{"compound": "GaRu4SiV2", "space_group": "P42/mmc", "method": "MS2", "remark": "doubtful: it includes the strain energy of another functional's geometry", "mixing enthalpy with respect to P42/mmc VRu2Ga and P42/mmc VRu2Si [meV atom⁻¹]": -9.598}